compound; symmetry; theory; formation enthalpy [eV per atom]
IKO6Sn; #149; r2SCAN; -1.1